First-principles data

HSE06 predicts that N on O's site next to a vacancy of O in β-Ga2O3 in C2/m (on the O site with 4 Ga neighbours at a mean 2.01 Å and the O site with 3 Ga neighbours at a mean 1.87 Å, net spin 0 μB at charge +3 and 1 μB at charge +2) (remark: a lower electronic state was found; the pair isn't bound at some charges; the host also self-traps holes; from an extrapolated curve; such barriers missed their lab check, and real ones can be far lower) has a non-radiative hole-capture barrier by Marcus theory, starting from charge state +2 of 0.33 eV. r2SCAN gives a P-for-Si substitution (P_Si) in Si2N2O in #36 (total magnetic moment 0 μB for q = -1 and 1 μB for q = -2) (remark: it has rearranged away from the named sites; one charge is never the lowest (negative U); from an extrapolated curve; such barriers missed their lab check, and real ones can be far lower) a nonradiative electron capture barrier in the Marcus approximation, charge state -1 before capture of 0.51 eV. r2SCAN gives a Ca–vacancy defect pair (Ca_Hf–V_O) in baddeleyite-type HfO2 (on O bonded to 3 Hf at 2.08 Å on average, magnetization 0 μB per cell at charge +2 and 1 μB per cell at charge +1, not the lowest-energy form at charge +1) (remark: one charge is never the lowest (negative U); the carrier changes its orbital on the way; one vibration describes it poorly; the host also self-traps holes; from an extrapolated curve; such barriers missed their lab check, and real ones can be far lower) a non-radiative hole-capture barrier by Marcus theory, starting from charge state +1 of 0.77 eV. DD-r2SCAN gives an Al–As defect pair (Al_Si–As_Si) in low quartz (SiO2) (total magnetic moment 1 μB for q = +1 and 0 μB for q = 0) (remark: the carrier changes its orbital on the way; such barriers missed their lab check, and real ones can be far lower) a non-radiative hole-capture barrier by Marcus theory, starting from charge state 0 of 0.04 eV. HSE06 gives a W-for-Al substitution (W_Al) in wurtzite AlN in #186 (total magnetic moment 2 μB for q = +1 and 3 μB for q = 0) (remark: the spin is unsure; such barriers missed their lab check, and real ones can be far lower) a non-radiative hole-capture barrier by Marcus theory, starting from charge state 0 of 2.45 eV. HISS predicts that a Sb-for-Zn substitution (Sb_Zn) in zinc-blende ZnTe (total magnetic moment 0 μB for q = +1 and 1 μB for q = 0) (remark: one vibration describes it poorly; such barriers missed their lab check, and real ones can be far lower) has a nonradiative electron capture barrier in the Marcus approximation, charge state +1 before capture of 0.05 eV. r2SCAN gives Sc on B's site in cubic BAs in F-43m (net spin 1 μB at charge +1 and 0 μB at charge 0) (remark: it has rearranged away from the named sites; other motions may carry the capture; one charge would lose its carrier to a band; from an extrapolated curve; such barriers missed their lab check, and real ones can be far lower) a nonradiative electron capture barrier in the Marcus approximation, charge state +1 before capture of 0.98 eV. DD-r2SCAN predicts that Ru on Zn's site in wurtzite ZnO in P63mc (net spin 0 μB at charge +2 and 1 μB at charge +1, in a metastable form at charge +1) (remark: a lower electronic state was found; the carrier changes its orbital on the way; such barriers missed their lab check, and real ones can be far lower) has a nonradiative electron capture barrier in the Marcus approximation, charge state +2 before capture of 0.00 eV, a classical hole trapping barrier from configuration-coordinate potential energy curves, defect charge +1 before capture of 0.15 eV and a non-radiative hole-capture barrier by Marcus theory, starting from charge state +1 of 0.13 eV. HISS gives S on C's site next to interstitial C in 4H-SiC in P63mc (on the quasi-cubic site of C, net spin 1 μB at charge +3 and 0 μB at charge +2, in a metastable form at charge +2) (remark: the pair isn't bound at some charges; such barriers missed their lab check, and real ones can be far lower) a non-radiative hole-capture barrier by Marcus theory, starting from charge state +2 of 0.02 eV. HSE06 gives a Sn–H defect pair (Sn_C–H_i) in C in #227 (total magnetic moment 1 μB for q = 0 and 0 μB for q = -1) (remark: the pair isn't bound at some charges; such barriers missed their lab check, and real ones can be far lower) a nonradiative electron capture barrier in the Marcus approximation, charge state 0 before capture of 1.13 eV. r2SCAN predicts that an Al–vacancy defect pair (Al_Zn–V_Ga) in InGaZnO4 in #10 (ordered cations, spin moment of 1 μB in the +1 charge state and 0 μB in the 0 charge state) (remark: one charge is never the lowest (negative U); the spin is unsure; from an extrapolated curve; such barriers missed their lab check, and real ones can be far lower) has a nonradiative electron capture barrier in the Marcus approximation, charge state +1 before capture of 0.00 eV, a classical hole trapping barrier from configuration-coordinate potential energy curves, defect charge 0 before capture of 0.03 eV and a non-radiative hole-capture barrier by Marcus theory, starting from charge state 0 of 0.06 eV. DD-r2SCAN gives a H interstitial (H_i) in rutile TiO2 (total magnetic moment 0 μB for q = +1 and 1 μB for q = 0) (remark: depends on the cell's size; the host also self-traps holes; from an extrapolated curve; such barriers missed their lab check, and real ones can be far lower) a non-radiative hole-capture barrier by Marcus theory, starting from charge state 0 of 1.64 eV. HSE06 predicts that a S-for-O substitution (S_O) in ordered Hf0.5Zr0.5O2 in #7 (2Hf+2Zr-coordinated O site (mean 2.19 Å), net spin polarization 0 μB in the +6 charge state and 1 μB in the +5 charge state) (remark: it has rearranged away from the named sites; one charge is never the lowest (negative U); an unsure charge correction; the carrier changes its orbital on the way; a lower structure may be missing; such barriers missed their lab check, and real ones can be far lower) has a nonradiative electron capture barrier in the Marcus approximation, charge state +6 before capture of 0.04 eV. HSE06 predicts that the divacancy (V_Ge–V_Ge) in diamond-cubic Ge in #227 (total magnetic moment 1 μB for q = -1 and 2 μB for q = -2) (remark: the spin is unsure; a lower electronic state was found; less sure for a partly filled level; depends on the cell's size; such barriers missed their lab check, and real ones can be far lower) has a nonradiative electron capture barrier in the Marcus approximation, charge state -1 before capture of 2.46 eV and a non-radiative hole-capture barrier by Marcus theory, starting from charge state -2 of 1.03 eV. r2SCAN gives Rh on Ga's site in zinc-blende GaP in F-43m (net spin 1 μB at charge +1 and 0 μB at charge 0) (remark: the spin is unsure; a lower electronic state was found; the carrier changes its orbital on the way; such barriers missed their lab check, and real ones can be far lower) a non-radiative hole-capture barrier by Marcus theory, starting from charge state 0 of 0.03 eV. HISS predicts that interstitial H in wurtzite BeO in P63mc (net spin 0 μB at charge +1 and 1 μB at charge 0, in a metastable form at charge 0) (remark: one charge is never the lowest (negative U); the carrier changes its orbital on the way; such barriers missed their lab check, and real ones can be far lower) has a nonradiative electron capture barrier in the Marcus approximation, charge state +1 before capture of 0.01 eV, a classical hole trapping barrier from configuration-coordinate potential energy curves, defect charge 0 before capture of 1.74 eV and a non-radiative hole-capture barrier by Marcus theory, starting from charge state 0 of 1.27 eV.